First-principles data

the gas-phase ion-pair formation e⁻ + Ru(dmbd)(CO)3 → Ru(dmbd)(CO)2⁻ + CO⁺ + e⁻, dmbd: 2,3-dimethylbutadiene by r²SCAN-D4//ωB97X-D3(BJ) (remark: not checked against measurements) => thermochemical threshold energy at 0 K 14.38 eV
polar orthorhombic (Pca21) ZrO2 with Mg on 3.12% of the cation sites and compensating vacancies on 1.56% of the O sites, (001) film at +1% biaxial strain, one quasi-random Zr31MgO63 cell, lowest unconstrained path found for polarization reversal in 32 formula units by PBEsol (remark: not checked against measurements; the path passes a structure below both polar states; its saddle is one of uniform reversal) => switching barrier 25.5 meV per formula unit
tetragonal (P42/nmc) Hf0.5Zr0.5O2 with Si on 3.12% of the cation sites, stress-free, one quasi-random Zr16Hf15SiO64 cell by PBEsol (remark: the same calculation in r2SCAN+rVV10 missed its lab check) => energy relative to the polar Pca21 phase 7.7 meV per formula unit
diamond cubic Si (space group Fd-3m), In–Ga complex (In_Si–Ga_Si), in its lowest form at each charge by HSE06 (remark: the pair may not be bound) => transition level above the valence band top at a hydrostatic volume change of -1.5% (-1/-2) 1.100 eV, transition level above the valence band top at a hydrostatic volume change of +1.5% (-1/-2) 1.108 eV
rutile TiO2 with 1 Ti replaced by Al and 1 interstitial hydrogen in a supercell of 8 formula units, lowest arrangement found, (001) film at +2% biaxial strain, space group P1, the ideal rutile cell's axes a ≤ b by PBEsol (remark: not checked against measurements; the cell is polar, so this may be a frozen ferroelectric's response; undoped rutile TiO2 comes out much too soft; includes local shifts around the defects) => ionic polarization from formal charges 15.6 μC/cm²
the aqueous equilibrium [Sb(C4H4O6)(OH)(H2O)] ⇌ [Sb(C4H3O6)(OH)]⁻ + H2O + H⁺, ligand, in any protonation state: L-tartrate by PBE0-D3(BJ)/SMD//B3LYP-D4 with no outer waters and a literature proton hydration energy (remark: the same calculation in ωB97M-V/SMD missed its lab check; the method's mean absolute error on like measurements is 4.1 log units) => pKa at 25 °C 4.2
B2 RuGa (space group Pm-3m), averaged over orientations, single crystal with fully diffuse surfaces by r²SCAN+SOC + a Boltzmann size-effect model (remark: not checked against measurements; its bulk resistivity comes from a calculation that missed its lab check) => square-wire resistivity at 295 K (5 nm wide) 22.5 μΩ cm, square-wire resistivity at 295 K (10 nm wide) 16.3 μΩ cm, square-wire resistivity at 295 K (20 nm wide) 13.3 μΩ cm, square-wire resistivity at 295 K (50 nm wide) 11.6 μΩ cm
4H-SiC, Mg incorporated on the Si sublattice (Mg_Si), on the quasi-cubic site of Si, net spin 2 μB at charge 0 and 1 μB at charge -1 by HSE06 (remark: such values missed their lab check) => relaxation energy (charge 0, from the geometry of charge -1) 0.29 eV, Huang Rhys factor (charge 0, from the geometry of charge -1) 4.2, effective phonon energy (charge 0, along the 0/-1 configuration coordinate) 60 meV, relaxation energy (charge -1, from the geometry of charge 0) 0.31 eV, Huang Rhys factor (charge -1, from the geometry of charge 0) 4.1, effective phonon energy (charge -1, along the 0/-1 configuration coordinate) 66 meV
gaseous PI3 by PBE0-D3(BJ) => P-I distance (centre to ligand) 2.448 Å, intrinsic atomic orbital charge on the central P 0.19 e, Bader charge on the central P 0.40 e
gaseous GeCl3(NSi2H6), name: trichloro(disilylamino)germane by ωB97M-V//ωB97X-D3(BJ) => change in the cation's energy on relaxing from the neutral's geometry -0.62 eV, change in the anion's energy on relaxing from the neutral's geometry -1.56 eV
vapor-phase conversion of NbF5 and AlI3 into NbF4I and AlFI2 by exchange of ligands by CCSD(T)//ωB97X-D3(BJ) (remark: not checked against measurements) => reaction enthalpy at 298 K 2.8 kJ/mol
the gas-phase reaction TaBr5 + H2S → TaBr4(SH) + HBr by transition-state theory on PBE0-D3(BJ) (remark: not checked against measurements; the saddle lies below the separated products; the barrier from the reactants' complex may be much higher) => log10 of the rate per molecule in s⁻¹ under 100 Pa of the co-reactant (200 °C) 0.6, log10 of the rate per molecule in s⁻¹ under 100 Pa of the co-reactant (300 °C) 0.9, log10 of the rate per molecule in s⁻¹ under 100 Pa of the co-reactant (400 °C) 1.1
Al3Nb (space group I4/mmm), single Al self-diffusion hop by the vacancy mechanism, 2.88 Å jump with fractional vector -0.5, 0, -0.25, from the 2b Al site to the 4d Al site, D022 structure by PBEsol (remark: not checked against measurements) => energy barrier 0.83 eV, energy barrier of the reverse jump 1.21 eV
aqueous [RuF2(OH)2(H2O)2], octahedral, triplet by B3LYP-D4/C-PCM with no outer waters => highest harmonic wavenumber 3796 cm-1
V_N near the SiO2/Si3N4 interface, 4.6 Å into the amorphous Si3N4 from interface 1, at a site bonded to 3 Si by HSE06 (remark: one site in one model; this method missed its lab check) => isotropic Si-29 hyperfine coupling of the atom with the most spin (charge state 0) -1085.4 MHz
Ge (Fd-3m) with P on 0.781% of the Ge sites (3.4×10²⁰ cm⁻³), periodic array of neutral dopants, at the undoped r2SCAN lattice, no spin-orbit coupling, conduction band edge taken at L by r2SCAN (remark: not checked against measurements; the Fermi level is uncertain; the sampled k-points may miss some valleys) => Fermi level above the conduction band edge 0.294 eV